{"formula": "surface reaction cyclo[C(C)CCHCHCHCH](a) → CCHCHCHCHCC(a) on the Ru(101̄5) facet", "xc": "r2SCAN+rVV10//rev-vdW-DF2", "remark": "the same calculation in rev-vdW-DF2 missed its lab check", "activation barrier from the adsorbed reactant [eV]": 0.84}
{"formula": "TiSi₂", "sg": "Cmcm, #63", "case": "titanium atoms randomly occupying silicon lattice sites, concentration 18% on the silicon sublattice, 12.1 per 100 sites overall", "xc": "DFT (PBEsol)", "remark": "a cell changed shape, which a film might not allow", "root-mean-square displacement of the atoms from their lattice sites [Å]": 0.25, "largest principal strain against the perfect crystal at equal volume (in any cell, uncertain by up to 2 points) [%]": 4.4}
{"formula": "CHC adsorbed on the Al/Ir-terminated IrAl(110) surface", "xc": "RPBE//rev-vdW-DF2", "remark": "the same calculation in rev-vdW-DF2 missed its lab check", "formation energy (against CH4(g) and H2(g)) [eV]": 3.54}
{"formula": "Cu₂O(100) with 5.6 bridging OH/nm² (model of native copper oxide)", "case": "reaction O-H* + Hf(OtBu)4 → O-Hf(OtBu)3* + tBuOH (Hf(OtBu)4 = tetrakis(tert-butoxo)hafnium), A = 1.43 nm² per cell", "xc": "optB88-vdW//r2SCAN+rVV10", "remark": "r2SCAN+rVV10 missed its lab check on barriers; crowded by its periodic images", "transition-state energy (relative to the separated reactants) [eV]": -1.10}
{"formula": "CH₃N(C)CH₂CH₂N(CH₂)CH₃(ads) → CH₃N(C)CH₂CH₂N(CH)CH₃(ads) + H(ads) on CoAl(110) with mixed Al/Co termination", "xc": "harmonic transition-state theory on RPBE//rev-vdW-DF2", "log10 of the forward rate constant in s⁻¹ (200 °C)": 11.3, "log10 of the forward rate constant in s⁻¹ (300 °C)": 11.6, "log10 of the forward rate constant in s⁻¹ (400 °C)": 11.9, "log10 of the backward rate constant in s⁻¹ (300 °C, per site at unit coverages)": 7.2}
{"formula": "NH₃ on am-Ta₂O₅ with a surface OH concentration of 4.7×10¹⁴ cm⁻²", "case": "undissociated, 0.79 molecules/nm²", "xc": "rev-vdW-DF2//r2SCAN+rVV10", "remark": "not checked against measurements; one small patch, and a learned potential made the glass; the surface is metastable, as it has a lower form", "adsorption energy (negative if bound) [eV]": -1.01}
{"formula": "gaseous GeMe3(Me-amd)", "case": "name: (N,N'-dimethylacetamidinato)trimethylgermane", "xc": "r2SCAN-D4//ωB97X-D3(BJ)", "remark": "not checked against measurements", "vertical ionization energy [eV]": 7.27, "adiabatic ionization energy [eV]": 6.97}
{"formula": "amorphous InGaZnO4", "case": "O atom (bonded to 2 In and 1 Ga; to 2 In and 2 Ga without the defect; 3.30 Å from the defect) at an O vacancy holding two H (charge 0; as two H on metals; the missing O was bonded to 1 Ga and 3 Zn; nearest metals Zn at 1.7 Å, Zn at 1.9 Å, Zn at 2.5 Å, Ga at 3.1 Å and In at 3.4 Å)", "xc": "r2SCAN meta-GGA", "remark": "such values missed their lab check; a learned potential made the glass", "quadrupole coupling C_Q of ¹⁷O [MHz]": 4.48, "field-gradient asymmetry η": 0.75}
{"formula": "bare Mo(110)", "case": "Si atom (bonded to 2 H, and to 3 Mo of the surface) of intact adsorbed SiH4, coverage 0.89 per nm²", "xc": "r2SCAN+rVV10", "remark": "partly dissociated, with a bond stretched by over 18%; at best metastable, as a reacted form is lower", "shortest bond length Si-H [Å]": 1.48, "longest bond length Si-H [Å]": 1.70, "shortest bond length Si-Mo (to the surface) [Å]": 2.51, "longest bond length Si-Mo (to the surface) [Å]": 2.61, "height above the adsorbate-free surface's top heavy atom [Å]": 1.9}
{"formula": "Si-I", "case": "substitutional Ni atom, charge -2, spin 1, about C3v symmetry, nucleus: Ni with 4 Si at 2.25 to 2.26 Å, part of the defect and with the most spin", "xc": "HSE06 hybrid DFT", "remark": "transition-metal guests' couplings missed their lab check; much of the isotropic part may be the PAW potential's error; the orbital term is left out, and may be large", "principal ⁶¹Ni hyperfine value (smallest in size) [MHz]": 8.70, "principal ⁶¹Ni hyperfine value (middle in size) [MHz]": 8.70, "principal ⁶¹Ni hyperfine value (largest in size) [MHz]": 46.8, "core-polarization part of the isotropic ⁶¹Ni hyperfine coupling [MHz]": 41.3}
{"formula": "gas-phase ion-pair formation e⁻ + CuCp(py) → Cu(py)⁺ + Cp⁻ + e⁻", "case": "py: pyridine", "xc": "r2SCAN-D4//ωB97X-D3(BJ)", "remark": "not checked against measurements", "thermochemical threshold energy at 0 K [eV]": 7.33}
{"formula": "SiClN(CH3)2 adsorbed on Ni-terminated δ-Ni2Si(100) (axes b < a < c)", "xc": "RPBE//rev-vdW-DF2", "remark": "the same calculation in rev-vdW-DF2 missed its lab check", "formation energy (against CH4(g), NH3(g), SiH4(g), HCl(g) and H2(g)) [eV]": 0.56}
{"formula": "MoOBr₄* on the Mo/N-terminated β-Mo₂N(001) surface", "xc": "RPBE//rev-vdW-DF2", "remark": "the same calculation in rev-vdW-DF2 missed its lab check on binding energies", "harmonic free energy of adsorption at 10 Pa (200 °C) [eV]": -2.93, "harmonic free energy of adsorption at 10 Pa (300 °C) [eV]": -2.64, "harmonic free energy of adsorption at 10 Pa (400 °C) [eV]": -2.36}
{"formula": "Si-terminated (112) slab of tetragonal WSi₂ with Ga substituted at one Si site 2.5 Å below the surface", "xc": "rev-vdW-DF2", "height of Ga above the clean surface's top atoms [Å]": -2.52, "displacement of Ga from the lattice site [Å]": 0.03, "distance from Ga to the nearest Si [Å]": 2.49, "distance from Ga to the nearest W [Å]": 2.62, "Bader charge of Ga [e]": 0.10, "largest displacement of a host atom [Å]": 0.35}
{"formula": "LiNbO₃(112̄0) surface", "sg": "R3c, #161", "case": "LiNbO3-type structure, 15.4 Å slab, relaxed in the 1×1 cell, a corrugated cut whose sides interlock by 0.73 Å, with O outermost on both sides, for the O atom 0.96 Å below the outermost atom", "xc": "r2SCAN meta-GGA", "remark": "a lower structure may be missing", "outward displacement from the bulk site [Å]": 0.01, "lateral displacement from the bulk site [Å]": 0.19, "Bader charge [e]": -1.26, "shortest O-Nb distance [Å]": 1.978}
{"formula": "amorphous SiO₂ with a surface OH concentration of 4.1 × 10¹⁴ cm⁻²", "case": "etch step (*O)3SiF + PF5(g) → (*O)2SiF2 + *OPF4 (PF5 breaking the Si-O back bond), reacting Si: initial d(Si-F) = 1.56 Å, d(Si-O) = 1.61, 1.62, 1.63 Å, 1.61 Å bond broken, 1.45 nm² supercell", "xc": "transition-state theory on rev-vdW-DF2//r2SCAN+rVV10", "remark": "r2SCAN+rVV10 missed its lab check on barriers; one patch of a glass that a learned potential made; one site of one small amorphous model; the surface is metastable, as it has a lower form", "log10 of the rate of crossing the barrier in s⁻¹ (from the gas at 1 Torr, per free site, 25 °C)": -11.5, "log10 of the rate of crossing the barrier in s⁻¹ (from the gas at 1 Torr, per free site, 250 °C)": -6.8, "log10 of the rate of crossing the barrier in s⁻¹ (from the gas at 1 Torr, per free site, 600 °C)": -4.0, "log10 of the rate constant of crossing the barrier in s⁻¹ (from the adsorbed state, 25 °C)": -10.0, "log10 of the rate constant of crossing the barrier in s⁻¹ (from the adsorbed state, 250 °C)": -1.3, "log10 of the rate constant of crossing the barrier in s⁻¹ (from the adsorbed state, 600 °C)": 3.4}
{"formula": "O-site vacancy in amorphous quaternary In–Ga–Zn–O, In:Ga:Zn = 3:1:2", "case": "168-atom model no. 4", "xc": "DD-PBE0 + transition-state theory with r2SCAN prefactors", "remark": "a learned potential made the glass; not checked against measurements; corrected for the glass's own relaxation", "log10 of the defect's diffusivity in cm²/s (at 100 °C, Fermi level at the conduction band minimum, with trapping at charge 0)": -26.0, "log10 of the defect's diffusivity in cm²/s (at 200 °C, Fermi level at the conduction band minimum, with trapping at charge 0)": -20.6, "log10 of the defect's diffusivity in cm²/s (at 300 °C, Fermi level at the conduction band minimum, with trapping at charge 0)": -17.1, "log10 of the defect's diffusivity in cm²/s (at 400 °C, Fermi level at the conduction band minimum, with trapping at charge 0)": -14.7}
{"formula": "isolated slab with 6 metal-atom layers built from bulk P21/c HfO₂ in the (001) orientation", "case": "+1.5% in-plane biaxial strain, unpassivated", "xc": "one-shot HSE06 on r2SCAN+rVV10 orbitals and geometries", "remark": "this method missed its lab check; the k-mesh can miss a band edge", "ionisation energy (from the bulk band edge, mean of both faces) [eV]": 8.41}
{"formula": "wurtzite GaN", "sg": "P6₃mc, #186", "case": "Fe interstitial defect, charge +1, spin 3/2, about C3v symmetry, nucleus: Ga with 4 N at 1.92 to 2.01 Å and 1 Fe at 2.53 Å, 2.53 Å from the atom with the most spin, mean of 3 alike", "xc": "PBEsol on HSE06 geometries", "remark": "the sign means little, as η is near 1", "quadrupole coupling eQVzz/h of ⁶⁹Ga [MHz]": -17.7}
{"formula": "amorphous Ga-Zn oxide (Ga:Zn = 2:1)", "case": "O atom (bonded to 2 Ga and 1 Zn; 3.71 Å from the defect) at interstitial H (charge -1; as a hydroxyl; nearest metals Ga at 2.4 Å, Ga at 2.4 Å, Ga at 2.5 Å, Ga at 2.5 Å and Ga at 2.6 Å)", "xc": "LAK on r2SCAN geometries", "remark": "such values missed their lab check; a learned potential made the glass; metals trap two of the electrons, and in HSE06 such forms are almost never as stable as charge +1", "quadrupole coupling C_Q of ¹⁷O [MHz]": 3.97}
{"formula": "GaEt3 adsorbed on Si0.5Ge0.5(100)-(2×1), with one Cl on each dimer atom", "case": "undissociated, 0.82 molecules/nm²", "xc": "RPBE-D3//r2SCAN+rVV10", "remark": "not checked against measurements; one random arrangement of the alloy; at best metastable, as a reacted form is lower in r2SCAN+rVV10", "adsorption energy (negative if bound) [eV]": -0.46}
{"formula": "amorphous InGaO_x (In/Ga = 1/2)", "case": "O atom (bonded to 2 In and 2 Ga; 2.76 Å from the defect) at interstitial H (charge -1; as H on metal; nearest metals In at 1.8 Å, Ga at 1.9 Å, Ga at 3.2 Å, In at 3.3 Å and Ga at 3.7 Å)", "xc": "r2SCAN meta-GGA", "remark": "such values missed their lab check; a learned potential made the glass; usually not the lowest form at this charge", "quadrupole coupling C_Q of ¹⁷O [MHz]": -2.09, "field-gradient asymmetry η": 0.31}
{"formula": "gas-phase dissociative ionization e⁻ + SiCl(NHMe) → Si(NHMe)⁺ + Cl + 2 e⁻", "xc": "CCSD(T)//ωB97X-D3(BJ)", "remark": "not checked against measurements", "thermochemical threshold energy at 0 K [eV]": 11.10}
{"formula": "[Ge(HPO₄)(OH)₃]⁻ + H₂O = [Ge(HPO₄)(OH)₄]²⁻ + H⁺ (aqueous)", "case": "ligand, in any protonation state: phosphate", "xc": "ωB97M-V/C-PCM//B3LYP-D4 with no outer waters and a literature proton hydration energy", "remark": "the same calculation in ωB97M-V/SMD missed its lab check", "pKa at 25 °C": 8.1}